* Nb3Ge/Ge(111) contact: r²SCAN interface energy 0.636 J/m²
* C49-TiSi2/AlGaSb2(001) contact: r²SCAN interface energy 1.09 J/m²
* TiGe2 on AlAs(001): r²SCAN interface energy 1.03 J/m²
* HfSi2/AlP(001) contact: r²SCAN interface energy 0.437 J/m²
* HfSi2/BeTe(110) contact: r²SCAN interface energy 0.830 J/m²
* La/BAs(110) contact: r²SCAN interface energy -2.73 J/m²
* Sr on ZnSe(110): r²SCAN interface energy -3.85 J/m²
* Ca/AlGaAs2(110) contact: r²SCAN interface energy -2.65 J/m²
* Tm/ZnSe(001) contact: r²SCAN interface energy -2.98 J/m²
* PtGe2 on Si(001): r²SCAN interface energy 0.454 J/m²
* CoAl/CdTe(110) contact: r²SCAN interface energy 1.27 J/m²
* Ca on CdSe(10-10): r²SCAN interface energy -4.46 J/m²
* NiGe/GaSb(001) contact: r²SCAN interface energy 0.849 J/m²
* PtGe/GaP(001) contact: r²SCAN interface energy 0.867 J/m²
* Ca/Si(110) contact: r²SCAN interface energy -0.849 J/m²
* Cr3Si/ZnSe(001) contact: r²SCAN interface energy 2.02 J/m²
* Rh2Ge/Ge(001) contact: r²SCAN interface energy 0.471 J/m²
* RhSi/BeTe(001) contact: r²SCAN interface energy 1.54 J/m²
* HfN/Si(001) contact: r²SCAN interface energy 1.31 J/m²
* Pb on CdZnTe2(001): r²SCAN interface energy 0.282 J/m²
* Eu on BAs(001): r²SCAN interface energy -2.44 J/m²
* PdIn on Cd2SeTe(001): r²SCAN interface energy 0.668 J/m²
* CaSi/CdTe(001) contact: r²SCAN interface energy -0.738 J/m²
* Sm/CdSe(10-10) contact: r²SCAN interface energy -3.11 J/m²